First-principles data

HSE06 run on interstitial H in the GeO2/Ge(001) interface region, 2.5 Å into the Ge from interface 2, bonded to 1 O at charge +1, bonded to 1 Ge at charge -1, Fermi level at the VBM of Ge, against H2 molecules (remark: one site in one model; includes a wider rearrangement of the stack; not checked against measurements) finished: formation energy (charge 0) = 1.51 eV, formation energy (charge -1) = 1.66 eV
ωB97X-D3(BJ) run on product complex of the vapor-phase ligand exchange Cu(C5H7O2)2 + SiCl4 → Cu(C5H7O2)Cl + SiCl3OC(CH3)(CHC(CH3)(O)), doublet; acac: acetylacetonate finished: Cu-O distance (bond that the reaction breaks) = 3.85 Å, Cu-O Mayer bond order (bond that the reaction breaks) = 0.00, Si-Cl distance (bond that the reaction breaks) = 4.58 Å, Si-Cl Mayer bond order (bond that the reaction breaks) = 0.00, Cu-Cl distance (bond that the reaction forms) = 2.14 Å, Cu-Cl Mayer bond order (bond that the reaction forms) = 0.93